Computed values

GGA-PBEsol run on V8Ag [I4/mmm] finished: DOS near EF (about ±0.2 eV) = 1.083 states/eV per atom
LMBJ run on GaYCl₆ [R3̄, no. 148] finished: average electron effective mass = 0.88 m_0
rev-vdW-DF2 run on Pt₃Se₄Te₂ [Cm, no. 8], at 1.5 GPa finished: cell volume per atom = 21.5 Å³ per atom
GGA-PBEsol run on FeRuP₄ [P2/m, no. 10] (remark: doubtful: the gap is so narrow that the bands may be inverted) finished: average electron effective mass = 1.19 m_0
HSE run on MnBa₂P₂O₈ [C2/m, no. 12], +1.6% biaxial strain in the (001) plane finished: net magnetization = 0.38 μB/atom
r²SCAN run on Lu₅Se₄S [I4/mmm, no. 139], -3% biaxial strain in the (001) plane, other dimensions held finished: average distance from each atom to its closest neighbor = 2.662 Å, shortest bond length from Lu to its first coordination sphere = 2.539 Å, largest Lu–ligand distance in the first coordination shell = 3.087 Å
DFT-LDA run on W3S5Se [P3m1] (remark: doubtful: it includes the strain energy of another functional's geometry) finished: ΔHf = -1.00 eV atom⁻¹
PBEsol+DMFT run on Ni₉Co₂As [P4/mmm, no. 123], -0.8% biaxial strain in the (001) plane finished: maximum long-time d-shell magnetic moment in the paramagnetic phase = 1.367 Bohr magnetons, largest instantaneous d-shell moment m_inst = 1.778 Bohr magnetons, mass enhancement m*/m = 2.730